hexagonal W₂TiMoTe₈ in P-6m2, neutral Te monovacancy (site 4 of 4), supercell size: 36 atoms
functional: HSE06
density of states N(E) averaged over approximately E_F ± 0.4 eV: 0.078 states/eV per atom

MoCoNi2 in I4/mmm
functional: r2SCAN+rVV10
density of states N(E) averaged over approximately E_F ± 0.4 eV: 1.067 states/eV per atom

orthorhombic Y₄Ga₃Al in Pmm2
functional: HSE06
density of states N(E) averaged over approximately E_F ± 0.4 eV: 0.576 states/eV per atom

tetragonal ScMnSi in P4/nmm
functional: optB88-vdW
density of states N(E) averaged over approximately E_F ± 0.4 eV: 0.848 states/eV per atom
spin polarization around the Fermi energy: -7.68 %
largest atomic spin magnetic moment: 2.029 μ_B

cubic Ca₃MgN in Pm-3m
functional: SOGGA
density of states N(E) averaged over approximately E_F ± 0.4 eV: 0.689 states/eV per atom

hexagonal YScB₄ in P6/mmm, neutral C interstitial defect, supercell size: 24 atoms
functional: LDA
density of states N(E) averaged over approximately E_F ± 0.4 eV: 0.291 states/eV per atom

monoclinic yttrium dicarbide in C2/m, B at the C position (next to 1 C), 1 in every 16 substituted
functional: r²SCAN
density of states N(E) averaged over approximately E_F ± 0.4 eV: 0.194 states/eV per atom

Pd6CuIn5 in C2/m, neutral Cu-on-In antisite (site 3 of 3), 24-atom cell
functional: HISS
density of states N(E) averaged over approximately E_F ± 0.4 eV: 0.282 states/eV per atom

monoclinic Ca₃La₃Pd₄ in C2
functional: r²SCAN
density of states N(E) averaged over approximately E_F ± 0.4 eV: 0.727 states/eV per atom

rhombohedral Ti₆NbMoC₄ in R3m, neutral H interstitial defect, supercell size: 24 atoms
functional: WC
density of states N(E) averaged over approximately E_F ± 0.4 eV: 0.741 states/eV per atom

hexagonal Zr₆GaAl in P-6m2, neutral Zr monovacancy (site 2 of 2), supercell size: 24 atoms
functional: GGA-PBEsol
density of states N(E) averaged over approximately E_F ± 0.4 eV: 0.952 states/eV per atom

tetragonal VW₄O₁₂ in I4/mmm
functional: r²SCAN
density of states N(E) averaged over approximately E_F ± 0.4 eV: 0.293 states/eV per atom
spin polarization around the Fermi energy: 27.31 %
largest atomic spin magnetic moment: 2.104 μ_B